Simulation summary

clean ruthenium (0001) surface, RuO4 adsorbed on a full inhibitor layer of butyltrihydroxysilane (bound by Si(nBu)(OH)3 → SiC4H11O3* + ½ H2; 5.1 per nm²), 1.57 nm² supercell, gas pressure 10 Pa / transition-state theory on optB88-vdW//r²SCAN+rVV10 (remark: not checked against measurements; the adsorbed precursor is ionized, so this holds only at about one per cell; with estimated vibrations) / lg θ_eq for molecular adsorption at 250 °C, with no reactions considered: -3.2
bare TiN(100), bis(ethylcyclopentadienyl)ruthenium adsorbed on a full inhibitor layer of 1-octanethiol (bound by OctSH → C8H17S* + ½ H2; 5.6 per nm²), less one molecule per cell,, 1.78 nm² cell, gas at 10 Pa / transition-state theory on optB88-vdW//r²SCAN+rVV10 (remark: not checked against measurements; the reference layer relaxed to a lower form; with estimated vibrations) / lg θ_eq for molecular adsorption at 250 °C, with no reactions considered: -7.5
W(110)-(2×1)-O (0.5 ML, threefold hollow sites), HfCl4 adsorbed on a full inhibitor layer of butanethiol (bound by BuSH → C4H9S* + ½ H2; 5.3 per nm²), 1.70 nm² supercell, gas pressure 10 Pa / transition-state theory on rev-vdW-DF2//r²SCAN+rVV10 (remark: not checked against measurements; with estimated vibrations) / lg θ_eq for molecular adsorption at 250 °C, with no reactions considered: -10.3
amorphous HfO2 with 6.7×10¹⁴ OH/cm², diethylzinc adsorbed on a full inhibitor layer of aniline (bound by aniline + OH* → C6H6N* + H2O; 4.2 per nm²), 1.19 nm² supercell, gas pressure 10 Pa / transition-state theory on ωB97M-V//r²SCAN+rVV10 (remark: not checked against measurements; one patch of a glass that a learned potential made; with estimated vibrations) / lg θ_eq for molecular adsorption at 250 °C, with no reactions considered: -7.3
amorphous SiO2 with 4.1×10¹⁴ OH/cm², (cyclopentadienyl)tris(dimethylamido)hafnium adsorbed on a full inhibitor layer of octylphosphonic acid (bound by OctPO3H2 + OH* → PC8H18O3* + H2O; 4.1 per nm²), 1.45 nm² supercell, gas pressure 10 Pa / transition-state theory on rev-vdW-DF2//r²SCAN+rVV10 (remark: not checked against measurements; one patch of a glass that a learned potential made; the slab has a lower form; with estimated vibrations) / lg θ_eq for molecular adsorption at 250 °C, with no reactions considered: -10.1